Within HSE, HfTiO4 (P21/m) is found to have a calculated min. direct gap of 4.975 eV.

The (001) surface of rock-salt MgS (Fm-3m) (12.9 Å film) was studied in GGA-PBE, where its calculated min. direct gap equals 3.189 eV.